DFT results

Crystal & Case & Theory & Result \\
\hline
Xe(110)/ScNiSb(110) & - & r2SCAN+rVV10 with HSE06 band edges & VBO (film relative to the substrate) -5.10 eV; CBO (film relative to the substrate) 1.50 eV \\
Li(110) on top of FeCo(110), fit 2 & - & r2SCAN+rVV10 & work of separation per unit area 2.16 J m⁻²; shortest film–substrate distance 2.48 Å; Φ(film) − Φ(substrate) -1.74 eV \\
huttonite (ThSiO$_{4}$) & (001) face & r²SCAN & surface energy 0.90 J m⁻² \\
Li$_{3}$As(0001) on top of cubic CdS(111)A & - & r2SCAN+rVV10 & work of separation per unit area 1.17 J m⁻²; shortest film–substrate distance 2.47 Å; interfacial dipole energy -1.07 eV \\